DFT results

## the gas-phase reaction HfH → Hf + H
PBE0-D3(BJ) results
remark: spin-orbit coupling is treated only roughly
d(Hf-H) to the leaving ligand in the reactant: 1.816 Å
Wiberg-Mayer bond order to the leaving group (total): 0.90
relaxed force constant of the bond that breaks: 167 N/m
net charge on the dissociating ligand in the undissociated reactant from Bader analysis: -0.56 e
electronic dissociation energy to unrelaxed fragments: 262 kJ/mol

## the gas-phase reaction HfCpH3 → HfCpH2 + H
PBE0-D3(BJ) results
d(Hf-H) to the leaving ligand in the reactant: 1.850 Å
Wiberg-Mayer bond order to the leaving group (total): 0.83
relaxed force constant of the bond that breaks: 162 N/m
net charge on the dissociating ligand in the undissociated reactant from Bader analysis: -0.58 e
electronic dissociation energy to unrelaxed fragments: 343 kJ/mol